DFT results

We ran a mean-field microkinetic model on optB88-vdW//rev-vdW-DF2 (worse than guessing on published processes) on thermal (plasma-free) ALD of Rh on Rh(111), RhCl3 + N2H4 chemistry (doses: 10 Pa for 2 s then 100 Pa for 10 s, with 5 s purges) (remark: this model missed its lab check; no growth of Rh; that may be false, as this functional puts deposition too far uphill) and found that its net GPC (Rh, 100 °C) is 0.00 atoms/nm².